Within r²SCAN+rVV10, C₉H₁₁NO₄S [P2₁] is found to have a n(N 2p) per atom summed over filled states of 4.0, a nitrogen 2p band centre (filled states only, valence band top at zero) of -4.33 eV, a n(S 3p) per atom summed over filled states of 1.6 and a sulfur 3p band centre (filled states only, valence band top at zero) of -6.81 eV.

Within r²SCAN, Pt2AuB [R3m] is found to have a small-sphere absorption in water over the 400–700 nm range of 19 μm²/μm³ and a small-sphere absorption in water over the 700–1350 nm range of 4.9 μm²/μm³.

Within r²SCAN+U, Ca₂MnVO₇ (calcium manganese vanadium oxide) [Cm] is found to have an average on-site plus induced spin moment μs per Mn of 2 Bohr magnetons.

MgNiCo₅O₁₂ (magnesium nickel cobalt oxide) [P1] was studied in r²SCAN+U+rVV10, where its volume equals 10 Å³ per atom.

Within r²SCAN, LaNi6Ga6 [Immm] is found to have a La-5d N(EF) per eV per La atom of 0.58, a La-4f N(EF) per eV per La atom of 0.071, a Ni-3d N(EF) per eV per Ni atom of 0.59, a Ga-4s N(EF) per eV per Ga atom of 0.038 and a Ga-4p N(EF) per eV per Ga atom of 0.35.

intermetallic FeCoGaAl [Pmmm] was studied in r²SCAN, where its average atomic basin volume of iron from Bader analysis equals 14.8 Å3, its average atomic basin volume of cobalt from Bader analysis equals 14.7 Å3, its average atomic basin volume of gallium from Bader analysis equals 12.6 Å3 and its average atomic basin volume of aluminum from Bader analysis equals 5.8 Å3.

La₂YS₃ (lanthanum yttrium sulfide) [I4/mmm] was studied in r²SCAN, where its principal component of the electric field gradient at the lanthanum site equals 3.28 ×10²¹ V/m², its lanthanum electric field gradient (EFG) asymmetry parameter equals 0.00, its size of the La NMR quadrupolar coupling CQ equals 16.3 MHz, its maximum lanthanum nuclear quadrupole resonance (NQR) frequency equals 3.50 MHz, its principal component of the electric field gradient at the yttrium site equals -5.19 ×10²¹ V/m² and its yttrium electric field gradient (EFG) asymmetry parameter equals 0.00.

Within r²SCAN, Sc₃ZrSi₈ (scandium zirconium silicide) [Pmm2] (remark: metallic, and in good metals electrons carry most of the heat) is found to have a B/G ratio of 1.24, a longitudinal acoustic velocity of 7.50 km s⁻¹, a S-wave velocity VS of 4.68 km s⁻¹, an average elastic wave velocity vm of 5.15 km s⁻¹, a Debye temperature TD of 599 K and a κL,min of 1.4 W/m·K.

Sr2NiCu3As4 [P-4m2] was studied in r²SCAN, where its imaginary part of the interband dielectric function at 0.5 eV equals 78, its imaginary part of the interband dielectric function at 0.75 eV equals 49, its imaginary part of the interband dielectric function at 1 eV equals 17, its imaginary part of the interband dielectric function at 1.25 eV equals 8.0, its imaginary part of the interband dielectric function at 1.5 eV equals 7.9 and its imaginary part of the interband dielectric function at 2 eV equals 4.6.

Within r²SCAN+U+rVV10, RbYVCl₆ (rubidium yttrium vanadium chloride) [P3̄1c] is found to have a chlorine 3p band centre (filled states only, valence band top at zero) of -3.47 eV.

CaAuZn2Al [Imm2] was studied in r²SCAN, where its bulk modulus K equals 73 GPa.

ordered CuIn₀.₅Ga₀.₅O₂ [P3̄m1] was studied in r²SCAN shifted to the HSE06 gap, where its computed excess of the optical onset over the energy gap equals 1.93 eV, its lowest photon energy with direct absorption coefficient α_dir ≥ 10 μm⁻¹ equals 4.61 eV, its α_dir(589 nm) equals 0.00 per μm and its photovoltaic efficiency limit of a 0.5 μm film from direct optical transitions equals 0.7 %.

Within r²SCAN, ordered InGa₀.₅Al₀.₅S₃ [C2/c] is found to have an elastic constant C11 of 54.4 GPa, an elastic constant C12 of 36.7 GPa, an elastic constant C13 of 18.3 GPa, an elastic constant C22 of 62.7 GPa, an elastic constant C23 of 22.9 GPa and an elastic constant C33 of 58.8 GPa.

Within r²SCAN, LaMoMnSi2 [I-4m2] is found to have an unscreened Drude plasma energy of 1.75 eV, a lowest of the three principal unscreened plasma energies of 1.29 eV, a first (lowest) plasmon energy of 15.73 eV, a solar absorptance αs (opaque) of 48 %, a visible light transmittance of a 10 nm film of 23 % and a hyperbolic spectral bandwidth Δ(ħω) of 0.00 eV.

Within r²SCAN, intermetallic La₂PtAgZn [P2₁/m] is found to have an unscreened Drude plasma energy of 2.71 eV, a lowest of the three principal unscreened plasma energies of 2.13 eV, a first (lowest) plasmon energy of 11.71 eV, a plasmonic quality factor −ε1/ε2 at 633 nm of 0.40, a solar absorptance αs (opaque) of 40 % and a visible light transmittance of a 10 nm film of 35 %.

NiSc2GeO6 [R3] was studied in HSE, where its computed band gap Eg equals 5.4 eV.

Within r²SCAN, PdPtSn [P63/mmc] is found to have an imaginary part of the interband dielectric function at 3 eV of 11 and an imaginary part of the interband dielectric function at 5 eV of 8.4.

Within r²SCAN, ordered Cd₀.₅Zn₀.₅O [P3m1] is found to have a me* of 0.12 mₑ.

Ca₂SrPo₃ [Immm] was studied in r²SCAN+rVV10, where its VB1–VB2 splitting equals 0.00 eV.

Within r²SCAN+rVV10, OsOBrCl [Imm2] is found to have an effective hole mass parallel to b of 0.15 mₑ, a hole effective mass along the c axis of 9.0 mₑ and an a-axis hole mass mh,a of 10 mₑ.

intermetallic Y₂TiIr₄Ga₃ [P4̄m2] was studied in r²SCAN, where its distance between the nearest iridium and gallium atoms equals 2.47 angstrom, its distance between the nearest titanium and iridium atoms equals 2.54 angstrom and its distance between the nearest yttrium and gallium atoms equals 3.11 angstrom.

AlCsSbH [R3m] was studied in r²SCAN + spin-orbit coupling, where its valence-band spin-splitting energy equals 0.00 meV and its conduction-band spin splitting Δc equals 10 meV.

Within r²SCAN, Y₂CoSi (yttrium cobalt silicide) [P2₁/m] is found to have a principal component of the electric field gradient at the cobalt site of 7.47 ×10²¹ V/m², a cobalt electric field gradient (EFG) asymmetry parameter of 0.52, a size of the Co NMR quadrupolar coupling CQ of 75.9 MHz, a maximum cobalt nuclear quadrupole resonance (NQR) frequency of 15.8 MHz, a principal component of the electric field gradient at the silicon site of 1.68 ×10²¹ V/m² and a silicon electric field gradient (EFG) asymmetry parameter of 0.22.

Within r²SCAN+rVV10, CaGeSe₂ [Pm] is found to have an energy above the hull (EAH) of 37 meV per atom, an atomization energy per atom of 4.17 eV/atom and a ρ_calc of 4.49 g cm⁻³.

Sr₄IrO₆ (strontium iridium oxide) [R3̄c] was studied in r²SCAN, where its me* equals 5.20 mₑ.

W2CrAl [Immm] was studied in r²SCAN, where its average atomic basin volume of tungsten from Bader analysis equals 19.1 Å3, its average atomic basin volume of chromium from Bader analysis equals 12.4 Å3 and its average atomic basin volume of aluminum from Bader analysis equals 8.3 Å3.

Within HSE, MgCr₃O₉ (magnesium chromium oxide) [Cc] is found to have a computed band gap Eg of 2.3 eV.

intermetallic PrCuSn₂ [Cmcm] was studied in r²SCAN, where its DOS at the Fermi level (SOC included) equals 0.18 per eV per atom.

intermetallic V₅Mo₇ [C2/m] was studied in r²SCAN, where its imaginary part of the interband dielectric function at 0.5 eV equals 66, its imaginary part of the interband dielectric function at 0.75 eV equals 50, its imaginary part of the interband dielectric function at 1 eV equals 41, its imaginary part of the interband dielectric function at 1.25 eV equals 39, its imaginary part of the interband dielectric function at 1.5 eV equals 33 and its imaginary part of the interband dielectric function at 2 eV equals 27.

AuAg₂SbSe₄ [I4̄] was studied in r²SCAN+rVV10, where its DOS at the Fermi level (SOC included) equals 0.016 per eV per atom.

intermetallic Ag₅ZnIn [P4/mmm] was studied in r²SCAN, where its Fermi-level density of states equals 0.33 per eV per atom.

PtY₄AsS₂ [P2/m] was studied in r²SCAN, where its L* value equals 61, its CIE a* equals -10, its b* equals -2 and its C*ab equals 10.